DFT results

PBEsol on HSE06 geometries predicts that a vacancy of Al in alpha-Al2O3 (R-3c) (charge -2, spin 1/2, about C1 symmetry, nucleus: Al with 6 O at 1.91 to 1.93 Å, part of the defect, 3.76 Å from the atom with the most spin) (remark: the isotropic part lacks core polarization) has an isotropic ²⁷Al hyperfine coupling a of -0.77 MHz and an axial ²⁷Al hyperfine coupling b (A∥ = a + 2b) of 0.27 MHz. HSE06 hybrid DFT gives a N vacancy defect next to interstitial H (Vac(N)–Hᵢ) in AlN (charge +1, spin 1/2, about C1 symmetry, nucleus: Al with 1 H at 1.76 Å and 3 N at 1.84 to 1.88 Å, 3.37 Å from the atom with the most spin) (remark: this charge is never the stable one; the isotropic part lacks core polarization) an isotropic ²⁷Al hyperfine coupling a of 20.8 MHz and an axial ²⁷Al hyperfine coupling b (A∥ = a + 2b) of 2.51 MHz.